Simulation summary

When the Si–O bond-breaking reaction of the SiO₂ model cluster Si(OH)₃-OSi(OH)₃ with HF and AcOH in water (associative mechanism, 3 additional explicit waters, preformed etchant complex at 1 mol/L) is calculated with ωB97M-V/C-PCM//B3LYP-D4 (remark: this method missed its lab check), the Gibbs free energy barrier at 25 °C (largest rise from the reactants or any preceding minimum) is 58.4 kJ mol⁻¹ and the log10 of the per-bond transition state theory rate in s⁻¹ at 25 °C with 1 M preformed etchant complex is 2.6.

We ran harmonic transition-state theory on r2SCAN+rVV10//rev-vdW-DF2 on the reaction CH3CH(CH2)NC(CH3)O* + O* → CH3CH(CH)NC(CH3)O* + OH* on Co(0001) (remark: the same calculation in rev-vdW-DF2 missed its lab check on barriers) and found that its log₁₀(k1/s⁻¹), forward step, per site with θ = 1 for each adsorbed reactant, T = 200 °C is 2.7, its log₁₀(k1/s⁻¹), forward step, per site with θ = 1 for each adsorbed reactant, T = 300 °C is 4.6, its log₁₀(k1/s⁻¹), forward step, per site with θ = 1 for each adsorbed reactant, T = 400 °C is 5.9 and its log₁₀(k_−1/s⁻¹), reverse step, per site with θ = 1 for each reacting adsorbate, T = 300 °C is 4.6.

We ran HSE06 on r2SCAN geometries on an O atom (bonded to 1 Ga and 3 Zn; 3.51 Å from the defect) at an O vacancy holding one H (charge -1; as H on metal; the missing O was bonded to 2 Ga and 1 Zn; nearest metals Ga at 1.9 Å, Zn at 1.9 Å, Ga at 2.4 Å, Zn at 3.2 Å and Ga at 3.3 Å) in amorphous Ga-Zn oxide (Ga:Zn = 1:1) (remark: such values missed their lab check; a learned potential made the glass; metals trap two of the electrons, and in HSE06 such forms are almost never as stable as charge +1) and found that its ¹⁷O NMR quadrupolar coupling parameter C_Q is -2.23 MHz.

When the gas-phase reaction Zr(NMe2)4 + NH3 → Zr(NH2)(NMe2)3 + HNMe2 is calculated with r2SCAN-D4//PBE0-D3(BJ) (remark: not checked against measurements; the saddle lies below the separated products; the barrier from the reactants' complex may be much higher), the enthalpy of activation at 298 K (one step, relative to separated reactants) is 5.3 kJ mol⁻¹.

When the gas-phase dissociation GeHMeCl → GeHMe + Cl is calculated with ωB97M-V//ωB97X-D3(BJ) (remark: not checked against measurements), the BDE(0 K) is 3.06 eV.

When an isolated pair of neutral Zn and Kr atoms (lowest electronic state found, relative to the separate atoms) is calculated with scalar-relativistic Hartree-Fock (remark: not checked against measurements), the interaction energy ΔE_int at 1.2 Å is 53.59 eV, the interaction energy ΔE_int at 1.3 Å is 36.75 eV, the interaction energy ΔE_int at 1.4 Å is 25.52 eV, the interaction energy ΔE_int at 1.5 Å is 17.94 eV, the interaction energy ΔE_int at 1.6 Å is 12.78 eV and the interaction energy ΔE_int at 1.8 Å is 6.823 eV.

We ran LAK on r2SCAN geometries on an O atom (bonded to 1 In and 2 Ga; 3.32 Å from the defect) at an O vacancy (charge +2; the missing O was bonded to 3 In; nearest metals In at 2.3 Å, In at 2.5 Å, In at 2.7 Å, In at 3.2 Å and Ga at 3.5 Å) in non-crystalline InGaZnO₄ formed by cooling at 270 kelvin per picosecond (remark: such values missed their lab check; a learned potential made the glass) and found that its ¹⁷O NMR quadrupolar coupling parameter C_Q is 6.37 MHz.

When the aqueous conversion of [Ti(H2O)6]³⁺ (octahedral, doublet) to [Ti(H2O)7]³⁺ (capped trigonal prismatic, doublet) (reaction balanced with liquid water) is calculated with PBE0-D3(BJ)/SMD//B3LYP-D4 with no outer waters (remark: not checked against measurements), the standard ΔG at 25 °C is 24.2 kJ mol⁻¹.

When Cr on Hf's site in HfO2 (space group P42/nmc) is calculated with DD-RSH-CAM (remark: less sure for a partly filled d or f shell; a charge may not be stable; this method missed its lab check), the (+2/+1) charge transition level above the VBM is 1.22 eV, the (+2/+1) charge transition level below the CBM is 6.09 eV, the (+1/0) charge transition level above the VBM is 1.28 eV and the donor ionization energy (+1/0) is 6.04 eV.

When gaseous Si(CF3)Cl3 (name: trichloro(trifluoromethyl)silane) is calculated with ωB97M-V//ωB97X-D3(BJ), the proportion of Cl 3p character in the vertically ionised molecular orbital is 46 %, the proportion of F 2p character in the vertically ionised molecular orbital is 26 %, the proportion of C 2p character in the vertically ionised molecular orbital is 13 %, the proportion of C 2s character in the vertically ionised molecular orbital is 7 %, the proportion of the orbital vacated on vertical ionisation lying outside the occupied shells of the free atoms is 4 % and the hole-orbital RMS radius (vertical ionisation) is 2.1 Å.

We ran DFT-LDA on Pca2₁ HfO₂ with 6.25% Pb on cation sites, compensated by vacancies on 3.12% of O sites (fully relaxed Hf₃₀Pb₂O₆₂ supercell, one special quasi-random structure) (remark: not checked against measurements) and found that its unit-cell dimension a is 5.211 Å, its b is 4.967 Å and its lattice parameter c is 5.032 Å.

We ran PBE0-D3(BJ)/SMD//B3LYP-D4 on the aqueous cleavage of the Si-N bond of Si(NHSiH3)3-NH2 (a cluster model of silicon nitride) by HO2⁻ (keeping its O-O bond) (3 additional explicit water molecules, 1 M etchant, associative mechanism) (remark: this method missed its lab check) and found that its complexation free energy at 25 °C (reactant complex minus separated reactants) is 5.5 kJ mol⁻¹, its ΔG of TS1 for Si-O bond formation at 25 °C with respect to the separate reactants is 50.7 kJ mol⁻¹, its Gibbs free energy of the first intermediate (adduct) relative to the separated reactants at 25 °C is 32.0 kJ mol⁻¹, its free energy of the hydrogen-transfer transition state TS2 with respect to the isolated reactants at 25 °C is 44.3 kJ mol⁻¹, its relative free energy at 25 °C of the adduct formed as the second intermediate, with the sum of the isolated reactants set to zero is 13.3 kJ mol⁻¹ and its Gibbs free energy of TS3 (Si-O bond formation) relative to the separated reactants at 25 °C is 55.8 kJ mol⁻¹.